PBE+D3(BJ) run on zinc-blende gallium nitride (110) surface, 11.1 Å thin film finished: conduction band minimum below the vacuum level = 4.15 eV [experiment: GaN (P63mc): electron affinity 4.1 eV (n-type)]